Computed values

1. CO2 adsorbed on bare θ-TaN(0001), ending in Ta, associative (non-dissociative) adsorption at 1.12 nm⁻²: vdW-DF2 (remark: the surface is metastable, as it has a lower form; at best metastable, as a reacted form is lower in r2SCAN+rVV10) shortest bond from adsorbate O to surface Ta 2.06 Å